DFT results

1. InGaZnO4 (amorphous, low density, 5.24 g/cm³), O atom (neighbours Ga at 1.85 Å (which has 4 O), Ga at 1.86 Å (4 O), In at 2.14 Å (5 O)), quenched sample no. 7, free of defects, convolved with a 1 eV broadening function, energies calibrated on the observed peak of ZnO: r2SCAN with a full core hole (remark: not checked against measurements; a learned potential made the glass) cross section at the 1st of 3 maxima in the O K-edge NEXAFS spectrum 1.01 Mb, absolute height of the 2nd of 3 peaks in the oxygen K-edge absorption spectrum 0.57 Mb, σ_peak (O K-edge XAS, peak 3 of 3) 0.34 Mb
2. amorphous indium-zinc oxide (5:1 In:Zn), O atom (neighbours In at 1.99 Å (which has 4 O), In at 2.15 Å (5 O), In at 2.21 Å (5 O); 1.94 Å from the defect) at an O vacancy (charge +2; the missing O was bonded to 3 In; nearest metals In at 1.9 Å, In at 2.0 Å, In at 2.2 Å, In at 3.7 Å and In at 3.9 Å), 1 eV broadening applied, energy calibrant: measured ZnO peak: r2SCAN with half a core hole (remark: not checked against measurements; a learned potential made the glass) cross section at the 1st of 3 maxima in the O K-edge NEXAFS spectrum 1.04 Mb, absolute height of the 2nd of 3 peaks in the oxygen K-edge absorption spectrum 0.79 Mb, σ_peak (O K-edge XAS, peak 3 of 3) 0.70 Mb
3. amorphous gallium-zinc oxide (1:2 Ga:Zn), O atom (neighbours Ga at 1.83 Å (which has 5 O), Zn at 1.92 Å (4 O), Zn at 1.93 Å (3 O); 2.93 Å from the defect) at an O vacancy (charge 0; the missing O was bonded to 1 Ga and 3 Zn; nearest metals Zn at 1.4 Å, Zn at 1.8 Å, Zn at 1.8 Å, Ga at 3.2 Å and Zn at 3.2 Å), 1 eV broadening applied, energy calibrant: measured ZnO peak: r2SCAN with a full core hole (remark: not checked against measurements; a learned potential made the glass; includes a lasting rearrangement of the glass) cross section at the 1st of 2 maxima in the O K-edge NEXAFS spectrum 1.15 Mb, absolute height of the 2nd of 2 peaks in the oxygen K-edge absorption spectrum 0.38 Mb
4. amorphous 10:1:1 indium-gallium-zinc oxide, O atom (neighbours Zn at 1.94 Å (which has 5 O), In at 2.17 Å (6 O), In at 2.18 Å (6 O), In at 2.38 Å (6 O)), quenched sample no. 5, free of defects, convolved with a 1 eV broadening function, energies calibrated on the observed peak of ZnO: LAK with a full core hole on r2SCAN geometries (remark: not checked against measurements; a learned potential made the glass) cross section at the 1st of 3 maxima in the O K-edge NEXAFS spectrum 0.88 Mb, absolute height of the 2nd of 3 peaks in the oxygen K-edge absorption spectrum 1.04 Mb, σ_peak (O K-edge XAS, peak 3 of 3) 0.70 Mb
5. amorphous In-Ga oxide (In:Ga = 1:2), O atom (neighbours Ga at 1.94 Å (which has 5 O), In at 2.10 Å (6 O), Ga at 2.13 Å (6 O), In at 2.14 Å (5 O)), defect-free, quenched sample 1, rearranged to a lower form, 1 eV broadening, energy scale calibrated to ZnO's measured peak: LAK with a full core hole on r2SCAN geometries (remark: not checked against measurements; a learned potential made the glass) cross section at the 1st of 2 maxima in the O K-edge NEXAFS spectrum 0.61 Mb, absolute height of the 2nd of 2 peaks in the oxygen K-edge absorption spectrum 1.16 Mb
6. amorphous 3:2:1 indium-gallium-zinc oxide, O atom (of a hydroxyl; neighbours Zn at 2.05 Å (which has 5 O), In at 2.16 Å (6 O), In at 2.63 Å (6 O); H at 0.975 Å; 0.97 Å from the defect) at interstitial H (charge +1; as a hydroxyl; nearest metals Zn at 2.4 Å, Ga at 2.5 Å, In at 2.6 Å, In at 2.9 Å and Ga at 3.0 Å), 1 eV broadening applied, energy calibrant: measured ZnO peak: r2SCAN with a full core hole (remark: not checked against measurements; a learned potential made the glass) cross section at the 1st of 2 maxima in the O K-edge NEXAFS spectrum 1.00 Mb, absolute height of the 2nd of 2 peaks in the oxygen K-edge absorption spectrum 1.36 Mb
7. amorphous 1:2:1 indium-gallium-zinc oxide, O atom (neighbours Ga at 1.84 Å (which has 5 O), Ga at 1.87 Å (4 O), Zn at 2.33 Å (6 O)), quenched sample no. 7, free of defects, convolved with a 1 eV broadening function, energies calibrated on the observed peak of ZnO: r2SCAN with half a core hole (remark: not checked against measurements; a learned potential made the glass) cross section at the 1st of 2 maxima in the O K-edge NEXAFS spectrum 1.11 Mb, absolute height of the 2nd of 2 peaks in the oxygen K-edge absorption spectrum 1.18 Mb
8. amorphous gallium-zinc oxide (1:1 Ga:Zn), O atom (neighbours Ga at 1.88 Å (which has 4 O), Ga at 1.94 Å (4 O), Zn at 2.11 Å (4 O), Zn at 2.12 Å (4 O)), quenched sample no. 4, free of defects, convolved with a 1 eV broadening function, energies calibrated on the observed peak of ZnO: r2SCAN with half a core hole (remark: not checked against measurements; a learned potential made the glass) height of the only peak in the O K-edge absorption cross-section 1.39 Mb
9. amorphous 2:1:2 indium-gallium-zinc oxide, O atom (neighbours Ga at 1.86 Å (which has 5 O), In at 2.13 Å (5 O), In at 2.17 Å (6 O)), quenched sample no. 5, free of defects, convolved with a 1 eV broadening function, energies calibrated on the observed peak of ZnO: r2SCAN with a full core hole (remark: not checked against measurements; a learned potential made the glass) cross section at the 1st of 2 maxima in the O K-edge NEXAFS spectrum 0.95 Mb, absolute height of the 2nd of 2 peaks in the oxygen K-edge absorption spectrum 0.72 Mb
10. amorphous In-Ga oxide (In:Ga = 2:1), O atom (neighbours In at 2.02 Å (which has 5 O), In at 2.05 Å (5 O), In at 2.19 Å (6 O); 2.14 Å from the defect) at an O vacancy (charge +2; the missing O was bonded to 4 In; nearest metals In at 2.3 Å, In at 2.3 Å, In at 2.5 Å, In at 2.7 Å and Ga at 3.8 Å), 1 eV broadening, energy scale calibrated to ZnO's measured peak: r2SCAN with a full core hole (remark: not checked against measurements; a learned potential made the glass) cross section at the 1st of 3 maxima in the O K-edge NEXAFS spectrum 1.07 Mb, absolute height of the 2nd of 3 peaks in the oxygen K-edge absorption spectrum 0.62 Mb, σ_peak (O K-edge XAS, peak 3 of 3) 0.54 Mb
11. amorphous indium-zinc oxide (2:1 In:Zn), O atom (neighbours Zn at 1.94 Å (which has 4 O), Zn at 1.95 Å (4 O), In at 2.08 Å (5 O)), quenched sample no. 7, free of defects, convolved with a 1 eV broadening function, energies calibrated on the observed peak of ZnO: r2SCAN with a full core hole (remark: not checked against measurements; a learned potential made the glass) cross section at the 1st of 3 maxima in the O K-edge NEXAFS spectrum 1.12 Mb, absolute height of the 2nd of 3 peaks in the oxygen K-edge absorption spectrum 0.63 Mb, σ_peak (O K-edge XAS, peak 3 of 3) 0.48 Mb
12. amorphous gallium-zinc oxide (5:1 Ga:Zn), O atom (neighbours Ga at 1.84 Å (which has 4 O), Ga at 1.87 Å (4 O), Ga at 1.93 Å (5 O)), quenched sample no. 2, free of defects, convolved with a 1 eV broadening function, energies calibrated on the observed peak of ZnO: LAK with a full core hole on r2SCAN geometries (remark: not checked against measurements; a learned potential made the glass) cross section at the 1st of 3 maxima in the O K-edge NEXAFS spectrum 1.09 Mb, absolute height of the 2nd of 3 peaks in the oxygen K-edge absorption spectrum 0.78 Mb, σ_peak (O K-edge XAS, peak 3 of 3) 0.43 Mb
13. amorphous indium-zinc oxide (1:5 In:Zn), mean spectrum of 8 random O atoms, quenched sample no. 3, free of defects, convolved with a 1 eV broadening function, energies calibrated on the observed peak of ZnO: r2SCAN with a full core hole (remark: not checked against measurements; a learned potential made the glass) cross section at the 1st of 2 maxima in the O K-edge NEXAFS spectrum 0.89 Mb, absolute height of the 2nd of 2 peaks in the oxygen K-edge absorption spectrum 0.86 Mb
14. amorphous 5:1:6 indium-gallium-zinc oxide, O atom (neighbours Ga at 1.83 Å (which has 4 O), Zn at 1.98 Å (5 O), In at 2.14 Å (6 O), Zn at 2.35 Å (5 O)), quenched sample no. 5, free of defects, convolved with a 1 eV broadening function, energies calibrated on the observed peak of ZnO: r2SCAN with a full core hole (remark: not checked against measurements; a learned potential made the glass) cross section at the 1st of 2 maxima in the O K-edge NEXAFS spectrum 0.99 Mb, absolute height of the 2nd of 2 peaks in the oxygen K-edge absorption spectrum 1.17 Mb
15. amorphous In-Ga-Zn oxide (In:Ga:Zn = 1:1:4), O atom (neighbours Zn at 1.92 Å (which has 4 O), Zn at 1.97 Å (4 O), Zn at 2.03 Å (3 O), Zn at 2.04 Å (4 O); 3.44 Å from the defect) at an O vacancy (charge 0; the missing O was bonded to 4 Zn; nearest metals Zn at 1.6 Å, Zn at 1.9 Å, Zn at 1.9 Å, Zn at 3.0 Å and In at 3.6 Å), 1 eV broadening, energy scale calibrated to ZnO's measured peak: LAK with a full core hole on r2SCAN geometries (remark: not checked against measurements; a learned potential made the glass) cross section at the 1st of 2 maxima in the O K-edge NEXAFS spectrum 1.24 Mb, absolute height of the 2nd of 2 peaks in the oxygen K-edge absorption spectrum 0.33 Mb
16. amorphous 1:4:1 indium-gallium-zinc oxide, O atom (of a hydroxyl; neighbours Ga at 1.84 Å (which has 4 O), Zn at 2.05 Å (4 O); H at 0.981 Å; 0.98 Å from the defect) at interstitial H (charge +1; as a hydroxyl; nearest metals Ga at 2.4 Å, Zn at 2.5 Å, Ga at 3.1 Å, Ga at 3.2 Å and Ga at 3.3 Å), 1 eV broadening applied, energy calibrant: measured ZnO peak: r2SCAN with a full core hole (remark: not checked against measurements; a learned potential made the glass; includes a lasting rearrangement of the glass) cross section at the 1st of 2 maxima in the O K-edge NEXAFS spectrum 1.43 Mb, absolute height of the 2nd of 2 peaks in the oxygen K-edge absorption spectrum 0.40 Mb